First-principles data

r²SCAN predicts that Ag3 S3 Se1 V1 (space group R3m, no. 160) has a cell volume per atom of 27.2 A^3/atom.
r²SCAN gives ordered Sr$_{2}$Ir$_{2}$GaSi$_{0.5}$Ge$_{0.5}$ (space group I4mm, no. 107) a cell volume per atom of 23.3 A^3/atom.
HSE predicts that CoIrCu4In6 (space group C2/m) has a cell volume per atom of 16.4 A^3/atom.
GGA-PBEsol predicts that Ti2Cr2CN3 (space group R-3m) has a cell volume per atom of 8.8 A^3/atom.
GGA-PBEsol predicts that VCoAs (space group Pnma) has a cell volume per atom of 12.3 A^3/atom.
EAM (force field) gives TiWCo3Pt3 (space group P-4m2) a cell volume per atom of 14.1 A^3/atom.
MACE-MPA-0 (machine-learned potential) gives TaNbCo (space group Fmmm) a cell volume per atom of 15.7 A^3/atom.
GGA-PBEsol predicts that Cd1 Pb2 Se1 Te2 (space group Imm2, no. 44) has a cell volume per atom of 29.5 A^3/atom.